Bi2Ti2Sr2OF2 [I4/mmm], (100) facet, 8.1 Å film; PBEsol; surface energy: 0.91 J/m²
HfAg3S4 [P-43m], V substituting for Hf, 1 in 4; r2SCAN; lattice constant a: 6.073 Å; mean distance from the doped site to its 4 nearest neighbours: 2.212 Å; change in volume per atom: -1.728 %
YbLaH2O4 [Pm]; PBEsol; mean electronic relative permittivity: 3.913; long-wavelength refractive index (mean over directions): 1.978
InAl3As2Sb2 [R3m], neutral Sb-on-Al antisite (next to 1 As and 3 Sb), 32-atom cell, from the pure elements; LDA (remark: doubtful: it includes the strain energy of another functional's geometry); formation energy: 1.85 eV
IrRh5S8 [I-4m2]; r2SCAN+D3(BJ); computed gap between filled and empty levels: 0.000 eV
ZnTe (zinc telluride) [Pmmn], (001) facet, 8.6 Å film; BEEF-vdW (remark: doubtful: it includes the strain energy of another functional's geometry); surface energy: 0.72 J/m² [experiment: ZnTe (F-43m): surface energy 0.56 J/m² ((110) face, fracture energy, fracture experiments)]
CsVO3 (cesium metavanadate) [Pbcm], (010) facet, 18.2 Å film; TASK; computed smallest direct gap: 3.648 eV
Tl2LiSbCl6 [C2/m], tin substituting for antimony (Sn_Sb), 1 in 4; r2SCAN; substitution energy: -0.14 eV
NiRu4V3 [I4/mmm], (100) facet, 10.5 Å film; PBEsol; density of states within about 0.2 eV of the Fermi level: 1.049 states/eV per atom
Ta2RuCo5 [Cmmm], Ag substituting for Ru, 1 in 4; HSE06; substitution energy: 1.96 eV
GaCoRuSi [F-43m], neutral gallium on the silicon site (Ga_Si), 32-atom cell; BLYP; density of states within about 0.4 eV of the Fermi level: 0.406 states/eV per atom
A15 RhCr3, cobalt substituting for rhodium (Co_Rh), 1 in 8; r2SCAN (remark: doubtful: the cells may be in different spin or electronic states, so their differences needn't come from the stated change); density of states within about 0.4 eV of the Fermi level: 0.704 states/eV per atom; spin polarisation near the Fermi level: -0.49 %; net spin moment of the cell: 1.905 μB; largest spin moment on one atom: 2.626 μB
IrCoLaGe2 [I-4m2], (100) facet, 8.2 Å film; PBEsol; work function: 4.13 eV
La5As4S [Fmmm], aluminum substituting for arsenic (Al_As) (site 1 of 2), 1 in 12; r2SCAN; substitution energy: 3.99 eV
Zr3Se4, (001) film, about 12 Å thick, with Te for the outermost Se; BEEF-vdW; density of states within about 0.2 eV of the Fermi level: 0.443 states/eV per atom
GaPd2Ti2Sb [I-42d], (110) facet, 8.5 Å film; r2SCAN (remark: doubtful: it includes the strain energy of another functional's geometry); surface energy: 1.72 J/m²